{"formula": "the aqueous conversion of [RuO(SO4)(H2O)4] (octahedral, triplet, ligand bound by 1 sulfuryl O) to [Ru(SO4)(OH)2(H2O)3] (octahedral, singlet, ligand bound by 1 sulfuryl O)", "case": "balanced by liquid water; ligand, in any protonation state: sulfate", "xc": "PBE0-D3(BJ)/SMD//B3LYP-D4 with no outer waters", "remark": "not checked against measurements", "standard Gibbs energy difference (products − reactants) at 25 °C [kJ mol⁻¹]": 25.5}
{"formula": "aqueous conversion of [Fe(C5H11NO2S)(OH)(H2O)4]²⁺ (octahedral, sextet, ligand bound by 1 carboxyl O, protonated at amine N) to [Fe(C5H10NO2S)(H2O)4]²⁺ (pentagonal bipyramidal, sextet, ligand bound by 1 amine N, 1 carboxyl O and 1 thioether S)", "case": "balanced by liquid water; ligand, in any protonation state: L-methioninate", "xc": "ωB97M-V/SMD//B3LYP-D4 with no outer waters", "remark": "not checked against measurements", "standard Gibbs energy difference (products − reactants) at 25 °C [kJ mol⁻¹]": 21.5}
{"formula": "aqueous conversion of [MoO3(C6H5O)(OH)]²⁻ (distorted trigonal bipyramidal, singlet, ligand bound by 1 phenolic O) to [MoO3(C6H5O)(OH)]²⁻ (trigonal bipyramidal, singlet, ligand bound by 1 phenolic O)", "case": "ligand, in any protonation state: phenolate", "xc": "LC-ωPBE-D3(BJ)/SMD//B3LYP-D4 with no outer waters", "remark": "not checked against measurements", "standard Gibbs energy difference (products − reactants) at 25 °C [kJ mol⁻¹]": 13.7}
{"formula": "aqueous conversion of [Cu(C5HF6O2)(H2O)4]⁺ (octahedral, doublet, ligand bound by 2 carbonyl O) to [Cu(C5HF6O2)(H2O)3]⁺ (square pyramidal, doublet, ligand bound by 2 carbonyl O)", "case": "balanced by liquid water; ligand, in any protonation state: hexafluoroacetylacetonate", "xc": "PBE0-D3(BJ)/SMD//B3LYP-D4 with no outer waters", "remark": "not checked against measurements", "standard Gibbs energy difference (products − reactants) at 25 °C [kJ mol⁻¹]": 1.0}
{"formula": "aqueous conversion of [Sn(NH2OH)(H2O)4]²⁺ (roughly square pyramidal, singlet, ligand bound by 1 O on N, protonated at amine N) to [Sn(NH2OH)(H2O)3]²⁺ (seesaw, singlet, ligand bound by 1 O on N, protonated at amine N)", "case": "balanced by liquid water; ligand, in any protonation state: hydroxylamine", "xc": "PBE0-D3(BJ)/SMD//B3LYP-D4 with no outer waters", "remark": "not checked against measurements", "standard Gibbs energy difference (products − reactants) at 25 °C [kJ mol⁻¹]": -0.9}
{"formula": "aqueous conversion of [Bi(NH2OH)(OH)(H2O)6]²⁺ (distorted dodecahedral, singlet, ligand bound by 1 amine N, protonated at O on N) to [Bi(NH2OH)(OH)(H2O)5]²⁺ (pentagonal bipyramidal, singlet, ligand bound by 1 O on N, protonated at amine N)", "case": "balanced by liquid water; ligand, in any protonation state: hydroxylamine", "xc": "LC-ωPBE-D3(BJ)/SMD//B3LYP-D4 with no outer waters", "remark": "not checked against measurements", "standard Gibbs energy difference (products − reactants) at 25 °C [kJ mol⁻¹]": -22.6}
{"formula": "aqueous conversion of [Sc(NH2O)(H2O)5]²⁺ (distorted pentagonal bipyramidal, singlet, ligand bound by 1 O on N and 1 amine N) to [Sc(NH2OH)(OH)(H2O)4]²⁺ (octahedral, singlet, ligand bound by 1 O on N, protonated at amine N)", "case": "balanced by liquid water; ligand, in any protonation state: hydroxylamine", "xc": "ωB97M-V/SMD//B3LYP-D4 with no outer waters", "remark": "not checked against measurements", "standard Gibbs energy difference (products − reactants) at 25 °C [kJ mol⁻¹]": 15.5}